{"compound": "S-adsorbed Ru(0001) (θ = 4.0 S/nm², initially adsorbate-free surface)", "system": "0.76 nm² cell", "method": "r2SCAN+rVV10", "remark": "from a provisional projection", "⟨ICOHP⟩ of intact Ru–Ru back bonds, before modification, surface Ru sites taking up 1 added S [eV]": -1.57, "mean ICOHP per intact Ru–Ru back bond in the modified surface, surface Ru carrying 1 added S [eV]": -1.48}